DFT results

According to PBEsol, KMgZn₃Bi₃ (R3m, rhombohedral) has a V/N of 28.7 Å³ per atom.